First-principles data

In4PdRu3 (space group Im-3m, #229), spin-orbit: if heavy by phonons alone in r2SCAN, at 300 K => phonon-limited electrical resistivity at room temperature (r2SCAN, including any spin-orbit correction) 13.96 μΩ-cm, r2SCAN electron mean free path at room temperature, including any spin-orbit correction 14.3 nm
K2HfReO6 (space group R-3m), (11-20) surface by r2SCAN+rVV10 => WF 4.12 eV
Zr2CaO2N2 (space group R-3m, #166) by HSE06 => calculated smallest direct gap 3.01 eV
SnCu2Mg (space group Fm-3m, #225) by r2SCAN => E_f -0.01 eV atom⁻¹
Bi3YO6 (space group Ia-3, #206) by r2SCAN => shear modulus 15 GPa, Young modulus 45 GPa
InAs7Se12 (space group Pc) by r2SCAN+rVV10 => cell volume per atom 25.1 Å³ per atom
TiPt2O6 (space group C2/m, #12), (201) facet by r2SCAN+U => γ_surf 1.02 J/m2
PbCaSe2 (space group R-3m, #166) by HSE06 => assured valence-band Fermi surface complexity factor N_v*K* from HSE06 0.9, assured hole density-of-states effective mass (HSE06) 0.27 m₀, HSE06 Fermi surface complexity factor for electrons 1.1, m_e* (HSE06, lightest direction) 0.19 m₀, largest principal electron effective mass (HSE06) 0.61 m₀, minimum vertical separation between the two lowest conduction bands near the CBM (HSE06) 1.4 eV
K2GeH2 (space group P-1, #2), (001) facet by r2SCAN => WF 2.15 eV
CuB3SeS3 (space group C2/m, #12), (110) facet by r2SCAN => γ_surf 0.43 J/m2
MgTi3N4 (space group R-3m), spin-orbit: if heavy by phonons alone in r2SCAN, at 300 K => phonon-limited electrical resistivity at room temperature (r2SCAN, including any spin-orbit correction) 65.50 μΩ-cm, r2SCAN electron mean free path at room temperature, including any spin-orbit correction 3.0 nm
V4CaO11 (space group Cmcm, #63) by DD-r2SCANH => calculated band gap 4.89 eV
LiNbIr8 (space group Cm), (100) surface by r2SCAN => γ_surf 2.50 J/m2
cristobalite-type BAsO4 (space group I-4, #82) by HSE06 => calculated smallest direct gap 7.30 eV, calculated E_gap with SO coupling 6.86 eV
CsSH (space group I4/m, #87) by G₀W₀@r2SCAN => minimum direct band gap E_g (G0W0 on r2SCAN) 6.03 eV, r2SCAN-based G0W0 direct–fundamental gap difference 0.00 eV
AlGaFe3Si3 (space group P-1, #2), temperature: 300 by Boltzmann equation in PET-MAD, on a structure that the potential relaxed and DFT didn't => average κ_L at room temperature (MLIP, BTE) 8.84 W m-1 K-1, largest principal value of the lattice thermal conductivity tensor at room temperature (machine learning interatomic potential, phonon BTE) 9.79 W m-1 K-1, Boltzmann-transport lattice thermal conductivity κ_l along the poorest-conducting direction at room temperature from a machine-learned force field 7.93 W m-1 K-1, κ_L,max/κ_L,min at room temperature (MLIP, BTE) 1.24, MLIP-BTE average κ_lat at room temperature with no isotope scattering 8.93 W m-1 K-1, mode-averaged relative phonon linewidth ⟨Γ/ω⟩ (MLFF + BTE, 300 K) 0.90 %